Computed values

Ba2Sc8Mg7Zr16C19 (P3m1); r²SCAN (remark: the magnetic order is undecided); largest atomic moment: 0.07 μB; magnetisation: 0.01 T; size of the spin polarisation at Fermi level: 4 %
Rb8Hg2In5VTe16 (P-42m, #111), Cu at an interstitial site; r2SCAN+rVV10; binding energy of one added Cu atom: 0.07 eV; volume that one added Cu atom takes up: 5.3 Å³; change of the cell's net moment with one Cu atom added: 1 μB